DFT results

Calculations on the PtSeS/PdS₂ vdW heterojunction with HSE06 with r2SCAN's spin-orbit shift yield a theoretical lower sheet's gap of 2.21 eV and a theoretical upper sheet's gap of 2.11 eV.
Calculations on CaZrO₃(100)/InBr(110) with r2SCAN+rVV10 yield a work of separation of 0.842 J/m², a shortest distance across of 2.20 Å and an interface dipole of -1.08 eV.
Calculations on Im-3m Nb(100) on I-42d CaGeN2(110) with r2SCAN+rVV10 yield a shortest distance across of 2.11 Å and an interface dipole of 0.690 eV.
Calculations on a (105)-oriented surface of orthorhombic Sc₃Ga₄ (space group #71) with PBEsol yield a work function of 3.90 eV.
Calculations on monoclinic Ge(TeO₃)₂ (space group #14) with r2SCAN yield a formation energy of -1.32 eV/atom.
With r2SCAN+rVV10 with HSE06 band edges, we obtain for I4/m Nb5Se4(110) on I-43m Li3NbO4(110) (remark: this method failed a lab check: a barrier's change between two metals on one substrate) an electron barrier of 1.39 eV and a hole barrier of 4.09 eV.
With r2SCAN+rVV10, we obtain for hexagonal NbN(10-11)/NiSi₂(111) a work of separation of 3.00 J/m², a shortest distance across of 2.52 Å and a contact potential of -0.899 eV.
Calculations on Ni(001) on top of corundum-structured In₂O₃(11−20) with r2SCAN+rVV10 with HSE06 band edges yield an electron barrier of -0.553 eV.
With r2SCAN+rVV10, we obtain for monoclinic HfZrO₄(001) [ferroelectric hafnia (100)]/MgTi₂O₅(110) a work of separation of 1.58 J/m², a shortest distance across of 1.89 Å and an interface dipole of 1.08 eV.
With r2SCAN+rVV10, we obtain for KF(100)/RbCl(100) a work of separation of 0.224 J/m², a shortest distance across of 2.96 Å and an interface dipole of -0.151 eV.
Calculations on Ta₆S(10-1)/Si(110) with r2SCAN+rVV10 (remark: this method failed a lab check: work of separation) yield a work of separation of 3.27 J/m².
Calculations on the SiC(100) (F-43m)/AgSbF₆(100) heterojunction with r2SCAN+rVV10 with HSE06 band edges yield a valence offset (film less substrate) of 2.55 eV and a conduction offset (film less substrate) of 1.44 eV.
With r2SCAN+rVV10 with HSE06 band edges, we obtain for the BeTe(110)/AlF₃(10-14) heterojunction a valence offset (film less substrate) of 7.52 eV and a conduction offset (film less substrate) of -0.843 eV.
Calculations on the junction between GaAs and In₀.₄₃₇₅Ga₀.₅₆₂₅As₀.₀₆₂₅P₀.₉₃₇₅, pseudomorphic on GaAs(001) with HSE06+SOC yield an electron barrier from the first layer into the second of 0.162 eV, a hole barrier from the first layer into the second of 0.416 eV, a theoretical first layer's gap of 1.30 eV and a theoretical second layer's gap of 1.88 eV.
Calculations on Fm-3m Al(100) on R-3m AgInO2(01-12) with r2SCAN+rVV10 with HSE06 band edges (remark: this method failed a lab check: a barrier's change between two metals on one substrate) yield an electron barrier of -0.159 eV and a hole barrier of 1.78 eV.
With r2SCAN+rVV10 with HSE06 band edges, we obtain for the Si₃Ge(112) [diamond structure (110)]/SnO(001) heterojunction, coincidence cell 2 a valence offset (film less substrate) of -0.0953 eV and a conduction offset (film less substrate) of 0.488 eV.